Calculated properties

When a single Cu adatom on Cu(100) with Sn in a quarter of its top layer is calculated with PBEsol (remark: not checked against measurements; the adatom is partly embedded, or the surface buckles under it; the added element's arrangement is assumed), the E_a (exchange mechanism, adatom with surface atom) is 0.359 eV.